Simulation summary

orthorhombic Pt4NiGa(0 1 0) slab (space group Cmmm, no. 65), 11.1 Å thick layer by LDA (VWN) (remark: doubtful: it includes the strain energy of another functional's geometry) → surface energy 2.14 J/m2
orthorhombic lithium metazirconate(0 1 0) slab (space group Cmmm, no. 65), 4.7 Å thick layer by SevenNet-0+D3(BJ) (machine-learned potential) → surface energy 0.91 J/m2
monoclinic barium titanium oxide(0 0 1) slab (space group C2/m, no. 12), 6.0 Å thick layer by DFT (r2SCAN) → surface energy 0.85 J/m2
trigonal ZnHfN2(11-20) slab (space group P3m1, no. 156), 6.5 Å thick layer by DFT (r2SCAN) → surface energy 1.64 J/m2
RbLi2YCl6 (space group R-3), (11-20) surface, 6.5 Å film by DFT (r2SCAN) → surface energy 0.23 J/m2
TaIrRh (space group P63/mmc), (10-10) surface, 7.6 Å film by hybrid DFT (HSE06) (remark: doubtful: it includes the strain energy of another functional's geometry) → surface energy 2.53 J/m2
monoclinic AgBi2S3Cl(0 1 0) slab (space group P21/m, no. 11), 6.0 Å thick layer by PET-OMat-S (machine-learned potential) → surface energy 0.39 J/m2
tetragonal ScNbCo2(1 1 0) slab (space group P4/mmm, no. 123), 4.3 Å thick layer by PET-OMat-S (machine-learned potential) → surface energy 1.43 J/m2
orthorhombic La5IrGa2(1 0 0) slab (space group Pbam, no. 55), 15.8 Å thick layer by DFT (PBEsol) → surface energy 0.82 J/m2
rhombohedral InAl3PAs3(11-20) slab (space group R3m, no. 160), 4.1 Å thick layer by r²SCAN+SOC (remark: doubtful: it includes the strain energy of another functional's geometry) → surface energy 0.65 J/m2
tetragonal rutile vanadium dioxide(1 0 1) slab, 7.2 Å thick layer by hybrid DFT (HSE06) (remark: doubtful: it includes the strain energy of another functional's geometry) → surface energy 0.89 J/m2
tetragonal CaLaS2(1 1 0) slab (space group P4/mmm, no. 123), 17.2 Å thick layer by HISS+SOC (remark: doubtful: it includes the strain energy of another functional's geometry) → surface energy 0.56 J/m2